Compound & Symmetry & Method & Shear modulus μ [GPa] & Elastic modulus (E) [GPa] \\
\hline
monoclinic Ca1 Fe1 La1 O6 W1 & Pc & r2SCAN+U & 57 & 151 \\
perovskite TmVO3 & - & r2SCAN & 96 & 249 \\
hexagonal Bi2 Zn1 Zr6 & P-62m & r2SCAN & 58 & 148 \\
orthoferrite SmFeO3 & - & r2SCAN & 85 & 221 \\
hexagonal B1 Fe6 Ga2 & P-62m & r2SCAN & 79 & 204 \\
orthorhombic S3 Sn1 Tl2 & Cmcm & r2SCAN & 7 & 19 \\
monoclinic O7 Rb2 W2 & P2_1/c & r2SCAN & 33 & 82 \\
hexagonal Fe3 Mn1 Ta2 & P6_3/mmc & r2SCAN & 103 & 260 \\
As2Se5 & Fdd2 & r2SCAN & 5 & 11 \\
perovskite CaRhO3 & - & r2SCAN & 76 & 201 \\
Rh7In & Fm-3m & r2SCAN & 126 & 324 \\
GaAlN2 & Pmc21 & r2SCAN & 122 & 306 \\